2H-SiC (P63mc) by r2SCANh → formation energy -0.31 eV per atom; vs expt.: SiC (cubic, beta, F-43m): formation enthalpy = -65.3 kJ/mol, or -0.338 eV/atom (298.15 K)